Calculated properties

crystal & space group & case & theory & result \\
\hline
triclinic V2O5 & #2 & +3% biaxial strain in the (100) plane & PBE+D3(BJ) & longest O bond length in the first coordination shell 2.046 angstrom; ε_⊥ (normal to the (100) plane) -4.614 % \\
Nb2O5 & Pmm2 & +1.6% biaxial strain in the (010) plane & DFT-PBEsol & longest O bond length in the first coordination shell 2.120 angstrom; ε_⊥ (normal to the (010) plane) -0.987 % \\
orthorhombic ordered Sn0.5Si0.5O2 & #65 & +1% biaxial strain in the (010) plane & DFT-PBEsol & longest O bond length in the first coordination shell 2.271 angstrom; ε_⊥ (normal to the (010) plane) -0.222 % \\
orthorhombic NbTaO5 & #31 & +3% uniaxial strain along [001] & DFT (r2SCAN) & longest O bond length in the first coordination shell 2.305 angstrom; average Poisson strain -0.989 % \\
Ca2ZnO3 & Immm & +3.6% biaxial strain in the (001) plane & DFT-PBE & longest O bond length in the first coordination shell 2.468 angstrom; ε_⊥ (normal to the (001) plane) -1.935 % \\
orthorhombic Ta2O5 & #59 & -0.75% uniaxial strain along [010] & DFT-PBE & longest O bond length in the first coordination shell 2.206 angstrom; average Poisson strain 0.257 % \\
monoclinic InGaO3 & C2/m & -0.8% biaxial strain in the (001) plane & DFT-PBEsol & longest O bond length in the first coordination shell 1.871 angstrom; ε_⊥ (normal to the (001) plane) 0.584 % \\
VNbO4 & Pmmm & - & DFT-PBE & longest O bond length in the first coordination shell 2.046 angstrom \\
MgZn3O4 & Pmm2 & +1.5% biaxial strain in the (001) plane & DFT-PBE & longest O bond length in the first coordination shell 2.016 angstrom; ε_⊥ (normal to the (001) plane) -2.289 % \\
monoclinic NbTaK2O6 & #6 & +3% uniaxial strain along [001] & DFT-PBEsol & longest O bond length in the first coordination shell 2.244 angstrom; average Poisson strain -0.682 % \\
θ-Al2O3 & #12 & +1% uniaxial strain along [001] & DFT-PBEsol & longest O bond length in the first coordination shell 2.003 angstrom; average Poisson strain -0.332 % \\
monoclinic SnSi2O6 & #5 & +1.5% uniaxial strain along [100] & DFT-PBEsol & longest O bond length in the first coordination shell 1.637 angstrom; average Poisson strain -0.394 % \\
orthorhombic Al2MgO4 & #74 & - & DFT-PBE & longest O bond length in the first coordination shell 2.061 angstrom \\
monoclinic AlIn2Cu3O6 & #12 & at 12 GPa & DFT-PBE & longest O bond length in the first coordination shell 2.149 angstrom; volume change -7.848 % \\
CrMo3O12 & Pm & - & rVV10 & longest O bond length in the first coordination shell 1.946 angstrom \\
Ba3ZrTi2O9 & Pmm2 & +2% uniaxial strain along [001] & DFT (r2SCAN) & longest O bond length in the first coordination shell 2.157 angstrom; average Poisson strain -0.417 % \\
orthorhombic ZrSi2O6 & #21 & - & DFT-PBE & longest O bond length in the first coordination shell 1.632 angstrom \\
orthorhombic MnO2 & #58 & +1% uniaxial strain along [001] & DFT-PBEsol & longest O bond length in the first coordination shell 1.876 angstrom; average Poisson strain -0.331 % \\
TaNb3O8 & C2/m & -2% uniaxial strain along [100] & DFT-PBE & longest O bond length in the first coordination shell 2.087 angstrom; average Poisson strain 0.790 % \\
Hf2S3O & P21 & -0.8% biaxial strain in the (100) plane & DFT-PBE & longest O bond length in the first coordination shell 2.110 angstrom; ε_⊥ (normal to the (100) plane) 0.887 % \\
orthorhombic CuO & #64 & +1.2% biaxial strain in the (001) plane & r2SCAN+rVV10 & longest O bond length in the first coordination shell 1.986 angstrom \\
monoclinic Ni3MnO4 & #10 & -1% biaxial strain in the (001) plane & DFT-PBEsol & longest O bond length in the first coordination shell 2.102 angstrom; ε_⊥ (normal to the (001) plane) 0.997 % \\
gamma-Li3PO4 & - & - & DFT-PBEsol & longest O bond length in the first coordination shell 1.555 angstrom \\
CaVAsO6 & Cm & +1% biaxial strain in the (001) plane & DFT (r2SCAN) & longest O bond length in the first coordination shell 1.966 angstrom \\